| formula | space group | method | mean net atomic charge of K from Bader analysis [e] | mean net atomic charge of U from Bader analysis [e] | mean net atomic charge of Np from Bader analysis [e] | mean net atomic charge of S from Bader analysis [e] |
|---|---|---|---|---|---|---|
| K₂U₂NpS₆ | C2/m | r2SCAN+rVV10 | 0.82 | 2.02 | 1.89 | -1.26 |